According to the study of a defect (r2SCAN, against HSE06's band edges, with one trapped carrier's self-interaction removed), H in an interstitial position (Hᵢ) in thortveitite-type In₂Si₂O₇ has a defect formation energy at mid-gap under the most favorable growth conditions of 0.18 eV.
According to the study of a defect (r2SCAN, against HSE06's band edges), Fe in an interstitial position (Feᵢ) in La₂Mo₂O₉ (P1) has a defect formation energy at mid-gap under the most favorable growth conditions of -0.54 eV and a ΔEf of the interstitial (EF at mid-gap, μ of the pure element) of -0.79 eV.
At the the study of a defect (r2SCAN, against HSE06's band edges) level, N on the S site (NS) in In₄GeS₄ (Pa3̄) shows a defect formation energy at mid-gap under the most favorable growth conditions of 2.24 eV.
According to the study of a defect (r2SCAN, against HSE06's band edges), Na in an interstitial position (Naᵢ) in BeGeN₂ (Pna2₁) has a defect formation energy at mid-gap under the most favorable growth conditions of 5.26 eV and a ΔEf of the interstitial (EF at mid-gap, μ of the pure element) of 4.84 eV.
At the the study of a defect (r2SCAN+rVV10, against HSE06's band edges) level, H in an interstitial position (Hᵢ) in Bi₂MgS₄ (Fd3̄m) shows a defect formation energy at mid-gap under the most favorable growth conditions of 1.09 eV.
According to the study of a defect (r2SCAN+rVV10, against HSE06's band edges), Ca on the In site (CaIn) in InGa₇Sb₈ (F4̄3m) has a defect formation energy at mid-gap under the most favorable growth conditions of 2.15 eV and a defect formation energy at mid-gap on the lowest-energy site under the most favorable growth conditions of 2.15 eV.
At the the study of a defect (r2SCAN+rVV10, against HSE06's band edges) level, S in an interstitial position (Sᵢ) in AgMg₂InSe₄ (Cm) shows a defect formation energy at mid-gap under the most favorable growth conditions of 1.56 eV and a ΔEf of the interstitial (EF at mid-gap, μ of the pure element) of 1.05 eV.
At the the study of a defect (r2SCAN, against HSE06's band edges) level, Sb on the Se site (SbSe) in Ag₂Ga₂Se₃S (C2) shows a defect formation energy at mid-gap under the most favorable growth conditions of 1.09 eV.
According to the study of a defect (r2SCAN, against HSE06's band edges), F in an interstitial position (Fᵢ) in Ir₃Si₅ (P2₁/c) has a defect formation energy at mid-gap under the most favorable growth conditions of 3.34 eV and a ΔEf of the interstitial (EF at mid-gap, μ of the pure element) of -0.79 eV.
According to the study of a defect (r2SCAN+rVV10, against HSE06's band edges), P on the Se site (PSe) in Au₂(SeO₃)₂(SeO₄) (Cmc2₁) has a defect formation energy at mid-gap under the most favorable growth conditions of 1.34 eV.
According to the study of a defect (r2SCAN+rVV10, against HSE06's band edges), K on the Rh site (KRh) in RhSe₂Cl₇ (P2₁/c) has a defect formation energy at mid-gap under the most favorable growth conditions of 1.73 eV.
At the the study of a defect (r2SCAN+rVV10, against HSE06's band edges) level, H in an interstitial position (Hᵢ) in InSiAs (Imm2) shows a defect formation energy at mid-gap under the most favorable growth conditions of 1.59 eV.
At the the study of a defect (r2SCAN+rVV10, against HSE06's band edges) level, S in an interstitial position (Sᵢ) in Sb₂Te₃ (C2/m) shows a defect formation energy at mid-gap under the most favorable growth conditions of 1.57 eV and a ΔEf of the interstitial (EF at mid-gap, μ of the pure element) of 1.11 eV.
According to the study of a defect (r2SCAN, against HSE06's band edges), Th on the Ta site (ThTa) in M'-YTaO₄ (P2/c) has a defect formation energy at mid-gap under the most favorable growth conditions of 1.24 eV.
At the the study of a defect (r2SCAN, against HSE06's band edges, with one trapped carrier's self-interaction removed) level, Pb on the La site (PbLa) in LaAg₅F₈ (I4̄m2) shows a defect formation energy at mid-gap under the most favorable growth conditions of -0.15 eV and a defect formation energy at mid-gap on the lowest-energy site under the most favorable growth conditions of -0.15 eV.
According to the study of a defect (r2SCAN, against HSE06's band edges), Ta on the Mo site (TaMo) in Y₂Mo₄O₁₅ (P2₁/c) has a defect formation energy at mid-gap under the most favorable growth conditions of 2.33 eV.
According to the study of a defect (r2SCAN, against HSE06's band edges), interstitial Cu in Cu2CdSnSe3S (Cm) has a defect formation energy at mid-gap under the most favorable growth conditions of 0.84 eV and a ΔEf of the interstitial (EF at mid-gap, μ of the pure element) of 0.84 eV.
According to the study of a defect (r2SCAN+rVV10, against HSE06's band edges), a Se vacancy defect (VSe) in Ta₂Pt₃Se₈ (Pbam) has a defect formation energy at mid-gap under the most favorable growth conditions of 1.75 eV.
At the the study of a defect (r2SCAN, against HSE06's band edges) level, Bi on the S site (BiS) in CuBe₂GaS₄ (I4̄2m) shows a defect formation energy at mid-gap under the most favorable growth conditions of 2.99 eV.
At the the study of a defect (r2SCAN, against HSE06's band edges) level, Tl on Sn's site in Al4SnO7 (Pmn21) shows a defect formation energy at mid-gap under the most favorable growth conditions of 0.48 eV.
According to the study of a defect (r2SCAN, against HSE06's band edges), Sb on Ge's site in chalcopyrite ZnGeP2 (I-42d) has a defect formation energy at mid-gap under the most favorable growth conditions of 1.29 eV.
At the the study of a defect (r2SCAN, against HSE06's band edges, with one trapped carrier's self-interaction removed) level, Mg on the Ga site (MgGa) in GaAl₇O₁₂ (R3̄) shows a defect formation energy at mid-gap under the most favorable growth conditions of -0.24 eV.
At the the study of a defect (r2SCAN+rVV10, against HSE06's band edges) level, interstitial Li in Cu2In2Te3S (C2) shows a defect formation energy at mid-gap under the most favorable growth conditions of 1.12 eV and a ΔEf of the interstitial (EF at mid-gap, μ of the pure element) of -0.84 eV.
According to the study of a defect (r2SCAN, against HSE06's band edges), Zn in an interstitial position (Znᵢ) in Y₄C₇ (P2₁/c) has a defect formation energy at mid-gap under the most favorable growth conditions of 1.85 eV and a ΔEf of the interstitial (EF at mid-gap, μ of the pure element) of 1.67 eV.
At the the study of a defect (r2SCAN, against HSE06's band edges) level, interstitial Si in Ru2Si3 (Pbcn) shows a defect formation energy at mid-gap under the most favorable growth conditions of 1.53 eV and a ΔEf of the interstitial (EF at mid-gap, μ of the pure element) of 1.25 eV.
At the the study of a defect (r2SCAN, against HSE06's band edges, with one trapped carrier's self-interaction removed) level, Sb on the Bi site (SbBi) in Bi₂(SeO₃)₂(SeO₄) (C2/c) shows a defect formation energy at mid-gap under the most favorable growth conditions of 0.85 eV.
At the the study of a defect (r2SCAN+rVV10, against HSE06's band edges) level, Zn on the Ga site (ZnGa) in CuAu-ordered InGaSb₂ (P4̄m2) shows a defect formation energy at mid-gap under the most favorable growth conditions of -0.04 eV.
At the the study of a defect (r2SCAN, against HSE06's band edges, with one trapped carrier's self-interaction removed) level, B on the Si site (BSi) in 8H-SiC shows a defect formation energy at mid-gap under the most favorable growth conditions of 1.64 eV.
According to the study of a defect (r2SCAN, against HSE06's band edges, with one trapped carrier's self-interaction removed), interstitial Na in Ga4TiO8 (C2/m) has a defect formation energy at mid-gap under the most favorable growth conditions of -1.40 eV and a ΔEf of the interstitial (EF at mid-gap, μ of the pure element) of -2.99 eV.
According to the study of a defect (r2SCAN, against HSE06's band edges, with one trapped carrier's self-interaction removed), Tl on the Ca site (TlCa) in CaZnOS (P6₃mc) has a defect formation energy at mid-gap under the most favorable growth conditions of 1.28 eV.
At the the study of a defect (r2SCAN, against HSE06's band edges) level, Sb in an interstitial position (Sbᵢ) in ScGa₇N₈ (Cm) shows a defect formation energy at mid-gap under the most favorable growth conditions of 8.85 eV and a ΔEf of the interstitial (EF at mid-gap, μ of the pure element) of 8.66 eV.
According to the study of a defect (r2SCAN, against HSE06's band edges), interstitial Si in Cd2GeAs4 (Pnma) has a defect formation energy at mid-gap under the most favorable growth conditions of 3.05 eV and a ΔEf of the interstitial (EF at mid-gap, μ of the pure element) of 2.68 eV.